DFT results

We ran HSE06 hybrid DFT on the (11-1) surface of YOF (P21/c) (ending in F over O, from the bulk band edges) and found that its ionization potential is 7.30 eV.
We ran r2SCAN+U on a (10-11)-oriented SrCoRuO6 surface (P312) (terminated by 2 O over Ru, from the bulk band edges) and found that its ionization potential is 5.88 eV.
We ran HSE06 hybrid DFT on the (100) surface of Sn6SiO8 (F-43m) (ending in 2 O over Sn, from the bulk band edges) and found that its ionization potential is 5.54 eV.
When the (111) surface of rock-salt CrN (Fm-3m) (ending in half a plane of Cr over N, from the bulk band edges) is calculated with r2SCAN meta-GGA, the ionization potential is 4.23 eV.
When a (001)-oriented SmMg2H7 surface (P41212) (terminated by H over half a layer of H, Mg and SmH3, from the bulk band edges) is calculated with HSE06 hybrid DFT (remark: 4f levels left out), the ionization potential is 6.33 eV.
When the (112) surface of MnCrO4 (Cmcm) (ending in O over O, from the bulk band edges) is calculated with r2SCAN+U, the ionization potential is 6.55 eV.
We ran HSE06 hybrid DFT on a (101)-oriented ordered Mg0.5Cd0.25Zn0.25S surface (I-42m) (terminated by half a layer of S over Cd, from the bulk band edges) and found that its ionization potential is 6.48 eV.
When a (11-20)-oriented Y3AlO6 surface (R-3) (terminated by half a layer of O over O and 2 Y, from the bulk band edges) is calculated with HSE06 hybrid DFT, the ionization potential is 6.22 eV.
We ran r2SCAN meta-GGA on a (0001)-oriented Ba2SrTeO6 surface (R-3) (terminated by half a layer of Sr over Ba, from the bulk band edges) and found that its ionization potential is 3.40 eV.
We ran r2SCAN meta-GGA on a (001)-oriented wolframite-type scandium niobate surface (P2/c) (terminated by O over O and ScNb, from the bulk band edges) and found that its ionization potential is 7.43 eV.
We ran r2SCAN meta-GGA on a (001)-oriented ordered ZnGe0.5Si0.5N2 surface (P21) (terminated by N over ZnGe, from the bulk band edges) and found that its ionization potential is 6.48 eV.
When a (111)-oriented Ni4TiGeO8 surface (F-43m) (terminated by half a layer of Ni over 4 O and Ti, from the bulk band edges) is calculated with r2SCAN+U, the ionization potential is 5.02 eV.
We ran r2SCAN meta-GGA on the (10-11) surface of Sc3GaO6 (R-3) (ending in half a plane of Sc over O and ScO2, from the bulk band edges) and found that its ionization potential is 6.00 eV.
When the (101) surface of Ba2Cu2CoO2S2 (I4/mmm) (ending in CoO over S, from the bulk band edges) is calculated with r2SCAN meta-GGA, the ionization potential is 4.40 eV.
We ran r2SCAN meta-GGA on a (-113)-oriented Ba4ZrN4 surface (P-1) (terminated by BaN over Ba2ZrN2, BaN and BaN, from the bulk band edges) and found that its ionization potential is 2.00 eV.
When the (100) surface of CsHSO4 (P21/c) (ending in O over O and Cs, from the bulk band edges) is calculated with r2SCAN meta-GGA, the ionization potential is 7.26 eV.
When a (101)-oriented TlCdBr3 surface (Pnma) (terminated by Br over Tl, from the bulk band edges) is calculated with r2SCAN+rVV10, the ionization potential is 6.63 eV.
We ran r2SCAN meta-GGA on a (001)-oriented LaCrS3 surface (Pnma) (terminated by S over La, from the bulk band edges) and found that its ionization potential is 4.74 eV.
When a (10-12)-oriented ordered Cd0.5Zn0.5Se0.5S0.5 surface (P3m1) (terminated by half a layer of S over Cd, from the bulk band edges) is calculated with HSE06 hybrid DFT, the ionization potential is 7.16 eV.
We ran r2SCAN meta-GGA on the (01-15) surface of K2SrCr2O8 (R-3m) (ending in O over 2 O, from the bulk band edges) and found that its ionization potential is 7.20 eV.
When a (100)-oriented Ca3MnFe2O8 surface (P21) (terminated by half a layer of O over O, from the bulk band edges) is calculated with HSE06 hybrid DFT, the ionization potential is 6.76 eV.
We ran r2SCAN meta-GGA on the (10-2) surface of Gd(SO4)(OH) (P21/c) (ending in O over O and H, from the bulk band edges) and found that its ionization potential is 7.88 eV.
When a (001)-oriented Pb2CdO2Cl2 surface (C2/m) (terminated by Cl over Pb, from the bulk band edges) is calculated with HSE06 hybrid DFT, the ionization potential is 6.31 eV.
We ran HSE06 hybrid DFT on the (010) face of manganese(II) tungstate (MnWO4) (P2/c) (terminated by 2 O over Mn, from the bulk band edges) and found that its ionization potential is 6.55 eV.
When a (112)-oriented SrBiSe2F surface (P4/nmm) (terminated by SrSe over Bi, from the bulk band edges) is calculated with r2SCAN+rVV10, the ionization potential is 4.76 eV.
When a (10-110)-oriented PbSb2Te4 surface (R-3m) (terminated by Te over Sb, from the bulk band edges) is calculated with r2SCAN+rVV10, the ionization potential is 4.50 eV.
We ran r2SCAN+rVV10 on the (101) face of iodyl fluoride (IO2F) (P212121) (terminated by F over O, from the bulk band edges) and found that its ionization potential is 7.69 eV.
We ran HSE06 hybrid DFT on the (001) surface of alpha-NaNH2 (Fddd) (ending in Na over 2 H, from the bulk band edges) and found that its ionization potential is 5.76 eV.
We ran HSE06 hybrid DFT on a (20-1)-oriented Ti3V2O9 surface (C2/c) (terminated by O over Ti, O, O, O, Ti, O, V2O, O, Ti, O, O, O, Ti, O, O and O, from the bulk band edges) and found that its ionization potential is 6.43 eV.
We ran HSE06 hybrid DFT on a (11-20)-oriented SrGeTeO6 surface (P312) (terminated by 2 O over O, from the bulk band edges) and found that its ionization potential is 8.86 eV.
We ran r2SCAN meta-GGA on a (11-1)-oriented Zn3Mn3O8 surface (C2/m) (terminated by half a layer of Zn over 2 O, from the bulk band edges) and found that its ionization potential is 4.55 eV.
When the (10-11) surface of KSmS2 (R-3m) (ending in half a plane of K over S, from the bulk band edges) is calculated with r2SCAN+rVV10 (remark: 4f levels left out), the ionization potential is 4.87 eV.